Calculated properties

According to HSE, interstitial nitrogen near the interface between amorphous HfO2 and the underlying amorphous InGaZn4O7 (0.6 Å into the amorphous HfO2 from interface 2, bonded to 3 O at charge +5, bonded to 1 Hf + 1 In + 1 O + 1 Zn at charge -1) (remark: one site in one model; includes a wider rearrangement of the stack; not converged with the cell's size; its depth differs with its charge; this method missed its lab check; includes rebonding) has an optical (vertical) transition level ε_opt(+3→+4) with respect to the valence band maximum of amorphous InGaZn4O7 of 0.17 eV, a relaxation energy after the vertical transition from charge +3 to +4 of 1.29 eV and a ΔQ (+4/+3) of 8.0 amu^½ Å.